At the r²SCAN + spin-orbit coupling level, holes in Mg2Te3O8 (C2/c) shows a peak τ-scaled power factor σS²/τ at 600 K of 23 ×10¹⁰ W/(m K² s) and a peak τ-scaled power factor σS²/τ at 900 K of 26 ×10¹⁰ W/(m K² s).
At the DFT-r2SCAN level, RuIrS4 (P2_1/c, no. 14) shows an abs(C_Q) for Ir of 109 MHz and a maximum iridium nuclear quadrupole resonance (NQR) frequency of 57.2 MHz.
At the DFT-r2SCAN level, Y2PdAu (P2_1/m, no. 11) shows an abs(C_Q) for Au of 222 MHz and a maximum gold nuclear quadrupole resonance (NQR) frequency of 120 MHz.
According to r²SCAN+rVV10 with HSE06 band edges, a film of Sc2S3(001) on cubic C(110) (remark: this method missed its lab check) has a valence band discontinuity ΔE_v (positive if higher in Sc2S3) of 0.13 eV.
According to r²SCAN with HSE06 band edges, the Cl_O defect in LaTa3O9 (Pnma, no. 62) (Wyckoff 4c, x = 0.44, y = 0.25, z = 0.52, in the chemical potential limit that most favors the defect) (remark: further charges may be stable) has a midgap formation energy of 0.88 eV.
At the r²SCAN+rVV10 level, P43212 SiO2(001) on Pmc21 AlGaN2(100) [wurtzite (11-20)] shows an interface separation energy of 2.58 J m-2 and an interface dipole potential step ΔV of 2.42 eV.
According to DD-RSH-CAM, the F_S defect in PtS2 (R-3m, no. 166) has a charge-state transition level (1+/0) referenced to the VBM of 1.08 eV and a charge-state transition level (1+/0) under the CBM of 1.06 eV.
According to r²SCAN + spin-orbit coupling, Fe2CoPdN (P4/mmm, no. 123) has an orbital contribution to the Fe magnetic moment with spins oriented along the c axis of 0.059 μB, an orbital contribution to the Pd magnetic moment with spins oriented along the c axis of 0.039 μB and an orbital moment per Fe atom (M ∥ a) of 0.057 μB.
At the HSE06 + spin-orbit coupling level, InSb3S6 (P2_1/m, no. 11) shows a thermoelectric power of the undoped crystal along its least conducting principal axis at 900 K of 217 μV K⁻¹.
According to r²SCAN+U shifted to the HSE06 gap, Sr2VWO6 (C2/m, no. 12) has a calculated optical absorption onset relative to E_g of 0.16 eV, a direct absorption onset at α = 10 μm⁻¹ of 1.18 eV, a linear absorption coefficient (direct transitions, 589 nm) of 1.3 per μm and a photovoltaic efficiency limit of a 0.5 μm film from direct optical transitions of 25.9 %.
At the DFT-r2SCAN level, the 193Ir Mössbauer parameters of La4IrAu2 (C2/m, no. 12) shows an Ir Mössbauer isomer shift with respect to iridium metal of 3.64 mm/s, a quadrupole splitting ΔE_Q of Ir of 3.22 mm/s, an Ir-site V_zz of 20.6 ×10²¹ V/m² and an EFG asymmetry (Ir) of 0.28.
At the DFT-r2SCAN level, the 197Au Mössbauer parameters of Ag7Au2In2 (C2/m, no. 12) shows a quadrupole splitting ΔE_Q of Au of 1.42 mm/s, an Au-site V_zz of 13.4 ×10²¹ V/m² and an EFG asymmetry (Au) of 0.04.
At the r²SCAN+U level, LiAgCoF6 (C2/c, no. 15) shows an average Bader volume of Li of 2.8 Å3, an average Bader volume of Ag of 15.3 Å3, an average Bader volume of Co of 7.2 Å3 and an average Bader volume of F of 13.6 Å3.
According to DFT-r2SCAN, Sc4FeCu (P4/mmm, no. 123) has an AFM–PM transition temperature T_N of 865 K and a magnon bandwidth of 496 meV.
At the r²SCAN + spin-orbit coupling level, Na6MnO4 (P6_3mc, no. 186) shows a magnetocrystalline anisotropy energy per unit volume of -0.0018 MJ/m³ and an E_MCA of -0.0017 meV per magnetic atom.
According to DFT-r2SCAN, BaRu(AsO4)2 (P-3, no. 147) has a root mean square atomic displacement (Ru, ⊥ c, 298 K) of 0.066 Å.
At the DFT-r2SCAN level, Sr2IrAu3Ga4 (P-4m2, no. 115) shows an abs(C_Q) for Ir of 86.0 MHz and a maximum iridium nuclear quadrupole resonance (NQR) frequency of 43.0 MHz.
At the DFT-r2SCAN level, gamma-brass Ir2Zn11 shows an Ir-site V_zz of -4.40 ×10²¹ V/m², an EFG asymmetry (Ir) of 0.00, an abs(C_Q) for Ir of 86.9 MHz and a maximum iridium nuclear quadrupole resonance (NQR) frequency of 43.4 MHz.
At the r²SCAN+U level, Rb2MnF6 (P6_3mc, no. 186) shows a root mean square atomic displacement (Rb, ∥ c, 298 K) of 0.148 Å, a root mean square atomic displacement (Rb, ⊥ c, 298 K) of 0.135 Å, a root mean square atomic displacement (Mn, ∥ c, 298 K) of 0.121 Å, a root mean square atomic displacement (Mn, ⊥ c, 298 K) of 0.111 Å, a root mean square atomic displacement (F, ∥ c, 298 K) of 0.156 Å and a root mean square atomic displacement (F, ⊥ c, 298 K) of 0.147 Å.
According to r²SCAN with HSE06 band edges, the Sn_i defect in rutile SnO2 (remark: further charges may be stable) has a charge-state transition level (3+/2+) under the CBM of 0.12 eV and a charge-state transition level (2+/1+) referenced to the VBM of 2.74 eV.
At the DFT-r2SCAN level, non-crystalline Te49S38Sb13 shows a static dielectric constant of 21.093.
At the r²SCAN + spin-orbit coupling level, Ca2CrTiO6 (P2_1/c, no. 14) shows a magnetocrystalline anisotropy energy per unit volume of 0.13 MJ/m³, an E_MCA of 0.087 meV per magnetic atom, an anisotropy field of 1.5 T, a magnetic hardness parameter √(K/(μ₀M_s²)) of 1.87 and a theoretical maximum energy product of 9 kJ/m³.
According to HSE06 + spin-orbit coupling, holes in the valence band of Bi2Sn5S8 (P-3m1, no. 164) has a peak τ-scaled power factor σS²/τ at 300 K of 4.3 ×10¹⁰ W/(m K² s), a peak τ-scaled power factor σS²/τ at 600 K of 12 ×10¹⁰ W/(m K² s) and a peak τ-scaled power factor σS²/τ at 900 K of 19 ×10¹⁰ W/(m K² s).
At the HSE06 + spin-orbit coupling level, conduction electrons in cubic CsLiMoO4 shows a S (300 K, doping 1e+18 cm⁻³) of -702 μV K⁻¹, a S (300 K, doping 1e+19 cm⁻³) of -503 μV K⁻¹, a S (300 K, doping 1e+20 cm⁻³) of -307 μV K⁻¹ and a S (300 K, doping 1e+21 cm⁻³) of -131 μV K⁻¹.
At the DFT-r2SCAN level, BaZrGe2O7 (C2, no. 5) shows a Ba RMS displacement per axis at 0 K of 0.037 Å, a Zr RMS displacement per axis at 0 K of 0.033 Å, a Ge RMS displacement per axis at 0 K of 0.035 Å and an O RMS displacement per axis at 0 K of 0.059 Å.
At the r²SCAN+rVV10 with HSE06 band edges level, the Sr_i defect in SrCa8As6 (R-3, no. 148) (growth conditions giving the lowest defect formation energy) (remark: further charges may be stable) shows a midgap formation energy of 0.73 eV.
At the DFT-r2SCAN level, Sr2MnSb2 (Pnma, no. 62) shows an AFM–PM transition temperature T_N of 83 K, a T_MFA of 409 K, a magnon bandwidth of 39 meV, a highest magnon speed of 13 km/s and a slowest spin-wave velocity v_sw of 2.1 km/s.
According to r²SCAN + spin-orbit coupling, ZrVSi (P4/nmm) has a magnetocrystalline anisotropy energy per unit volume of -0.013 MJ/m³ and an E_MCA of -0.0039 meV per magnetic atom.
At the GW (G0W0 from r²SCAN) level, SrCeN2 (R-3m, no. 166) shows a calculated E_g of 1.87 eV.
According to DFT-r2SCAN, ZnIn5Ga (C2/c, no. 15) has a formation energy relative to the convex hull of 84 meV per atom.
At the r²SCAN shifted to the HSE06 gap level, Cu3(P2O7)2 (P-1) shows a n(589 nm) of 1.75 and a linear absorption coefficient (direct transitions, 589 nm) of 12 per μm.
According to DFT-r2SCAN, Y4C2P (Cmcm, no. 63) has a shortest Y–C bond length of 2.42 Å and a shortest Y–P bond length of 2.79 Å.